First-principles data

In3GaO6 in Ia-3 by DD-r2SCANH with spin-orbit coupling → excess of the least direct gap over the band gap by DD-r2SCANH 0.07 eV
InAlN2 in Pmc21 by DD-r2SCANH with spin-orbit coupling → excess of the least direct gap over the band gap by DD-r2SCANH 0.00 eV
In3AlP4 in P-43m by DD-r2SCANH with spin-orbit coupling → excess of the least direct gap over the band gap by DD-r2SCANH 0.00 eV
CaYF5 in C2/c by DD-r2SCANH with spin-orbit coupling → excess of the least direct gap over the band gap by DD-r2SCANH 0.00 eV